At the PBE0 level, bismuth oxyselenide (Bi2O2Se) [I4/mmm] (+4.5% [001]/[110] shear strain) shows a wavenumber of the lowest-lying optical phonon at the Brillouin zone centre (negative if imaginary) of 29.26 cm⁻¹.